## triclinic C₂₀H₁₀F₁₀ (P-1)
r²SCAN + SOC results
VB spin splitting: 0.00 meV
valence-band spin-splitting coefficient α: 0.00 eV Å
conduction-band spin splitting: 0.00 meV
coefficient α of the linear-in-k spin splitting in the conduction band: 0.00 eV Å

## rhombohedral Ca₂CuZn (R3m)
r²SCAN+rVV10 results
average volume of calcium atoms by Bader partitioning: 24.7 Å3
average volume of copper atoms by Bader partitioning: 29.6 Å3
average volume of zinc atoms by Bader partitioning: 30.3 Å3

## SrPt2Au3 (P6/mmm)
DFT (r2SCAN) results
ρλ product along the least favorable axis: 18.2 ×10⁻¹⁶ Ω m²

## monoclinic MgSb₂S₄ (C2/m)
r²SCAN+rVV10 results
G-modulus: 14.6 GPa
Young's modulus (Y): 37.1 GPa
Poisson coefficient: 0.27
crystal density: 3.64 g/cm³
B: 24.2 GPa
Ranganathan–Ostoja-Starzewski anisotropy index: 2.7

## Cs2CdSnSe4 (I-42m)
r²SCAN+rVV10 shifted to the HSE06 gap results
long-wavelength index of refraction: 2.28
ε∞: 5.21
refractive index at 589 nm: 2.44
long-wavelength Δn: 0.195
Δn(589 nm): 0.222
direct-transition absorption onset at α = 1 × 10⁴ cm⁻¹: 2.71 eV

## tetragonal TiAgIn₂ (P4/mmm)
DFT (r2SCAN) results
imaginary part of the interband dielectric function at 0.5 eV: 58
imaginary part of the interband dielectric function at 0.75 eV: 41
imaginary part of the interband dielectric function at 1 eV: 20
imaginary part of the interband dielectric function at 1.25 eV: 20
imaginary part of the interband dielectric function at 1.5 eV: 24
imaginary part of the interband dielectric function at 2 eV: 21

## monoclinic Tl₂HgNp₃O₁₂ (C2/m)
DFT (r2SCAN) results
V/N: 18 Å3/atom

## rhombohedral Sc₂Ni₃Ge (R-3m)
DFT (r2SCAN) results
ħω_p: 4.39 eV
Fermi velocity vF (rms): 4.53 ×10⁵ m/s
product of electrical resistivity ρ and carrier mean free path λ: 12.1 ×10⁻¹⁶ Ω m²
minimum plasma energy ħω_p: 3.60 eV
largest principal plasma frequency: 5.65 eV
ρ × λ (best axis): 8.04 ×10⁻¹⁶ Ω m²